* 4H-SiC (No. 186), pair made of an arsenic-on-silicon substitution and a chlorine-on-carbon substitution, 4H polytype, charge 0, on the Si site with 4 C at 1.89 to 1.90 Å and the C site with 4 Si at 1.88 to 1.90 Å: r2SCAN meta-GGA q_Bader(C) averaged over 2 atoms 4.3 Å from the defect center -2.75 e
* hafnium zirconium oxide HfZrO4 (No. 7), pair made of a carbon-on-oxygen substitution and the hydrogen interstitial, on the O site with 2 Hf + 2 Zr neighbours at a mean 2.19 Å, net spin 1 μB at charge -2 and 0 μB at charge -3, in a metastable form at charge -2: HISS (remark: one charge is never the lowest (negative U); the host also self-traps holes; such values missed their lab check) classical (Franck-Condon) emission energy for radiative hole capture at charge -3 2.62 eV, vertical optical ionization energy, hole to the valence band, initial charge state -2 4.71 eV